* ScZrP2 (space group P4/mmm): r2SCAN incompressibility 123 GPa
* InSb2S4Cl (space group C2/m): r²SCAN+rVV10 incompressibility 35 GPa
* Bi(IO3)(SO4) (space group P21/c): r2SCAN incompressibility 50 GPa
* CsNiTe (space group Pnma): r2SCAN incompressibility 21 GPa
* MgSi7C7 (space group P3m1): PBEsol incompressibility 187 GPa
* YSc6Se8 (space group P63mc): r2SCAN incompressibility 73 GPa
* PdHgAs (space group I4/mmm): PBEsol incompressibility 95 GPa
* LiHf6N8 (space group Fm-3m): r2SCAN incompressibility 255 GPa